{"formula": "atomic S on Ru(0001)-(1×1)-H (H in fcc hollows)", "case": "surface coverage 0.99 /nm²", "xc": "vdW-DF2", "remark": "not checked against measurements", "binding energy to the surface (negative if bound) [eV]": -3.32}
{"formula": "low-cristobalite SiO2(101) carrying 4.9 surface-bound NH2 species per nm²", "case": "reaction N-H* + MoCl5 → N-MoCl4* + HCl, 10 Pa gas pressure, 1.63 nm² cell", "xc": "transition-state theory on rev-vdW-DF2//r2SCAN+rVV10", "remark": "not checked against measurements; the adsorbed by-product has given its proton to another atom; the slab has a lower form; the surface is metastable, as it has a lower form", "EA (Arrhenius) for volatile product desorption at 250 °C [eV]": 0.63, "log10 of the first-order rate constant for desorption of the gaseous product in s⁻¹ at 250 °C": 10.5}
{"formula": "gaseous [(NbF5)2]⁻", "case": "doublet, anion of: niobium pentafluoride dimer", "xc": "ωB97X-D3(BJ)", "least positive niobium partial atomic charge (Hirshfeld) [e]": 0.79, "maximum Nb partial atomic charge (Hirshfeld) [e]": 1.02, "least positive fluorine partial atomic charge (Hirshfeld) [e]": -0.34, "maximum F partial atomic charge (Hirshfeld) [e]": -0.24, "lowest Hirshfeld spin population on a single Nb atom": 0.01, "highest Hirshfeld-partitioned spin population at a single Nb center": 0.83}
{"formula": "gas-phase reaction La(OMe)3 → LaH(OMe)2 + HCHO", "xc": "r2SCAN-D4//PBE0-D3(BJ)", "remark": "not checked against measurements; the saddle lies below the separated products; a lower saddle may have been missed", "enthalpy of activation, ΔH‡, at T = 298 K for one step [kJ/mol]": 208.1}
{"formula": "Al3Ta", "sg": "I4/mmm", "case": "antisite disorder, D022 structure, long-range order parameter 0.00, where 1 is ordered and 0 random", "xc": "PBEsol", "remark": "a cell changed shape, which a film might not allow", "RMS atomic displacement from lattice sites [Å]": 0.11, "largest principal strain against the perfect crystal at equal volume (in any cell, uncertain by up to 2 points) [%]": 7.3}
{"formula": "wurtzite AlN", "sg": "P63mc", "case": "Hf on Al's site next to O on N's site, in its lowest form at each charge", "xc": "HSE06", "remark": "not checked against measurements", "(0/-1) charge transition level above the VBM at -1.5% hydrostatic volume change [eV]": 4.875, "(0/-1) charge transition level above the VBM at +1.5% hydrostatic volume change [eV]": 4.836, "thermodynamic transition level ε(0/-1) relative to the valence band maximum under -2% biaxial strain in the (001) plane [eV]": 5.104, "thermodynamic transition level ε(0/-1) relative to the valence band maximum under +2% biaxial strain in the (001) plane [eV]": 4.599, "thermodynamic transition level (0/-1) relative to the valence band maximum, uniaxial stress along [100] giving -1% strain, energetically preferred orientation [eV]": 4.899, "thermodynamic transition level (0/-1) relative to the valence band maximum, uniaxial stress along [100] giving +1% strain, energetically preferred orientation [eV]": 4.795}
{"formula": "amorphous-phase Ga2O3", "case": "Ga atom (neighbours O at 1.86, 1.93, 1.93 and 1.99 Å; nearest metal Ga at 2.90 Å; 1.85 Å from the defect) at an O vacancy (charge +1; the missing O was bonded to 3 Ga; nearest metals Ga at 1.8 Å, Ga at 1.8 Å, Ga at 2.8 Å, Ga at 3.1 Å and Ga at 3.6 Å)", "xc": "HSE06 on r2SCAN geometries", "remark": "not checked against measurements; a learned potential made the glass; this method's Ga and In couplings were 30 to 70% too small in two measured radicals; the isotropic part lacks core polarization; this form is never the stable one in HSE06", "isotropic component of the ⁶⁹Ga hyperfine coupling tensor [MHz]": 848, "principal value of A(⁶⁹Ga) with the smallest magnitude [MHz]": 814, "intermediate-magnitude ⁶⁹Ga A-tensor principal component [MHz]": 816, "largest-magnitude principal value of the ⁶⁹Ga hyperfine tensor [MHz]": 914}
{"formula": "carbon", "sg": "No. 227", "case": "substitutional Ga atom (Ga_C), in the q = -1 charge state", "xc": "r2SCAN", "remark": "such values missed their lab check", "initial-state chemical shift of the C 1s binding energy with respect to the defect-free host, averaged over 4 atoms located 1.8 Å from the center of the defect [eV]": -2.77, "initial-state chemical shift of the C 1s binding energy with respect to the defect-free host, averaged over 11 atoms located 2.6 Å from the center of the defect [eV]": -0.86}
{"formula": "OH/NH-covered β-Si3N4(0001), with 6.0 OH nm⁻² and 6.0 NH nm⁻²", "case": "dimethylbis(methylcyclopentadienyl)hafnium adsorbed, 10 Pa gas pressure, 1.50 nm² cell", "xc": "transition-state theory on r2SCAN+rVV10", "remark": "not checked against measurements; the slab has a lower form", "common logarithm of the fraction of sites occupied by the intact molecule at equilibrium at 250 °C, disregarding reactions": -7.3}
{"formula": "gaseous ReO3F", "xc": "PBE0-D3(BJ)", "interatomic distance between the central rhenium atom and the oxygen atom of the ligand [Å]": 1.683, "interatomic distance between the central rhenium atom and the fluorine atom of the ligand [Å]": 1.833, "IAO atomic charge at the Re centre [e]": 2.17, "Bader charge of the central Re atom [e]": 2.99}
{"formula": "Sb in place of one Rh atom 0.7 Å below the stepped Rh(211) surface", "xc": "rev-vdW-DF2", "remark": "this method missed its lab check on pure metals", "substitution energy of Sb for Rh (Sb referenced to gas-phase SbH3 minus 3/2 H2, Rh to solid Rh) [eV]": -3.44, "segregation energy relative to the equivalent site 4.5 Å below the surface (negative if this site is favored) [eV]": -1.85}
{"formula": "(2×1)-reconstructed Si0.5Ge0.5(100) surface with each dimer atom terminated by one hydrogen atom", "case": "etch step (*Ge)2(*SiH)Ge(OH) + H2O(g) → (*Ge)(*SiH)Ge(OH)2 + *GeH (H2O breaking the Ge-Ge back bond), supercell cross-section 1.22 nm²", "xc": "r2SCAN+rVV10", "remark": "one random arrangement of the alloy", "dipole change Δμ per cell along the outward surface normal (TS minus starting surface) [e Å]": 0.25, "net charge on the reacting O atom at the transition state from Hirshfeld population analysis [e]": -0.20, "net charge on the reacting H atom at the transition state from Hirshfeld population analysis [e]": 0.03, "outward dipole moment of the cell with the products adsorbed, relative to the unreacted surface [e Å]": 0.13}
{"formula": "the gas-phase oxidative addition Pt(CH3)2 + H2O → PtH(CH3)2(OH)", "xc": "transition-state theory with Eckart tunneling on CCSD(T)//ωB97X-D3(BJ)", "remark": "the same calculation in ωB97M-V missed its lab check on rates; may be far slower at low pressure; its basis overbinds saddles with such heavy atoms, so the barrier is probably too low", "log10 rate constant (cm3 molecule-1 s-1, 100 °C, high-P limit)": -23.0, "log10 rate constant (cm3 molecule-1 s-1, 200 °C, high-P limit)": -20.9, "log10 rate constant (cm3 molecule-1 s-1, 300 °C, high-P limit)": -19.4, "log10 rate constant (cm3 molecule-1 s-1, 400 °C, high-P limit)": -18.4}
{"formula": "Sc-doped layered hexagonal AlN (50% of cation sites, layers held flat)", "case": "0% biaxial strain relative to the wurtzite phase's (0001) plane, one Al24Sc24N48 SQS cell", "xc": "r2SCAN+rVV10", "remark": "not checked against measurements", "energy relative to the wz film [meV per formula unit]": 76.9}
{"formula": "gas-phase reaction InMe2(OiPr) → InMe(OiPr) + Me", "xc": "r2SCAN-D4//PBE0-D3(BJ)", "remark": "not checked against measurements", "bond dissociation enthalpy at 298 K [kJ/mol]": 229.4}
{"formula": "gas-phase reaction SbH2(OiPr) → SbH + iPrOH", "xc": "r2SCAN-D4//PBE0-D3(BJ)", "remark": "not checked against measurements", "reaction enthalpy at 298 K [kJ/mol]": 93.7}